Computed values

formula  space group  case  functional  remark  result  lab value
Mg2Hf2AsP3  Pm  at 1.5 GPa  MACE-MPA-0 (machine-learned potential)  -  atomic volume 18.8 Å³ per atom  -
InAl4N2P3  R3m  -  DFT (PBEsol)  -  bulk modulus 103 GPa  -
MnIn  Pm-3m  -  WC  not the ground state  net magnetization 0.00 μB per atom  -
barium lutetium oxide (Ba3Lu2O7)  I4/mmm  at 6 GPa  DFT (PBEsol)  -  electronic density of states near the Fermi level (within about 0.4 eV) 0.729 states/eV per atom  -
intermetallic Ir2CuPt  Fm-3m  -  MS0  -  electronic density of states near the Fermi level (within about 0.2 eV) 1.119 states/eV per atom; Fermi velocity averaged over the Fermi surface 2.546 10⁵ m/s  -
zinc sulfide (ZnS)  P3m1  +1.8% shear strain between [0001] and [1-100]  MACE-MPA-0 (machine-learned potential)  -  strain energy E_s 0.538 meV atom⁻¹; shear stress component 0.474 GPa  -
magnesium tin oxide (MgSnO3)  P21/m  -  DD-RSH-CAM  -  calculated band gap E_g 5.13 eV  MgSnO3 (phase not stated): optical gap = 3.38 eV (film, direct allowed, spray-deposited from 1:1 Mg:Sn solution, annealed at 500 C, Tauc plot)
intermetallic Mg2ZnIn  Cmmm  on the lattice of Mg2AuIn  DFT-LDA  doubtful  Fermi velocity averaged over the Fermi surface 9.881 10⁵ m/s  -
intermetallic YRh2Zn3  P6/mmm  -  DFT (PBEsol)  -  atomic volume 16.2 Å³ per atom  -
MnPd5P  P4/mmm  on the lattice of MnNi5P  DFT (PBEsol)  -  calculated band gap E_g 0.00 eV  -
Sn4GeTe5  I4  +1.12% shear strain between [100] and [001]  DFT (PBEsol)  -  strain energy E_s 0.134 meV atom⁻¹; shear stress component 0.130 GPa  -
SrCaAlNbO6  F-43m  -  TM  -  electron effective mass 0.87 mₑ  -
NbMoSi4  C2/m  -  HSE06 hybrid DFT  without LO-TO splitting  highest Γ-point phonon frequency 409 cm^-1  -
magnesium tin selenide (MgSnSe3)  R-3  -  DFT (PBEsol)  -  bulk modulus 59 GPa  -
CsNaAg2Se2  P-3m1  -  SCAN  doubtful: it includes the strain energy of another functional's geometry  E_f -0.74 eV/atom  -
cerium iron nitride (Ce3FeN)  Pm-3m  -  DFT (PBEsol)  not the ground state  theoretical density 7.756 g/cm3; mean nearest-neighbor separation 2.554 Å; unit-cell edge length a 4.717 Å; average nearest-neighbor distance at the 12-coordinate Fe site 3.335 Å  -
calcium lanthanum gold arsenide (CaLaAu2As2)  P-3m1  -  SevenNet-0 (machine-learned potential)  -  C44 15.08 GPa; Poisson's ratio (Hill) 0.388; longitudinal wave velocity of the polycrystalline aggregate 3.295 km/s; aggregate shear-wave velocity V_S 1.411 km/s; Debye temperature Θ_D from the average sound velocity 165.8 K  -
Ba4SiGeS4Se4  Pm  -  r2SCAN meta-GGA  -  calculated band gap E_g 2.59 eV  -
LaPdGeP  P4/nmm  -  HSE12s+SOC  -  calculated band gap E_g 0.00 eV  -
zirconium molybdenum sulfide (ZrMoS4)  R3m  -  r²SCAN+D3(BJ)  -  E_f -1.27 eV/atom  -
Ge3Si2C  I-4m2  -  PET-OMAD-S (machine-learned potential)  -  softest optical mode frequency at q = 0 (negative if unstable) 90.27 cm^-1  -
AgHS  Aem2  -0.75% biaxial strain in the (100) plane  HSE06+D3  -  calculated minimum vertical band gap 3.573 eV; strain energy E_s -0.028 meV atom⁻¹; direction-averaged in-plane stress σ_ip (positive for tension) -0.109 GPa  -
Cs4H4TeSSe2  Cm  -  DFT (PBEsol)  -  softest optical mode frequency at q = 0 (negative if unstable) 13.81 cm^-1; ε_∞ (isotropic average) 3.257; zero-frequency electronic refractive index (directional average) 1.805  -
calcium zinc aluminum germanide (Ca3ZnAl3Ge2)  P-62m  -  SOGGA  -  electronic density of states near the Fermi level (within about 0.2 eV) 0.349 states/eV per atom  -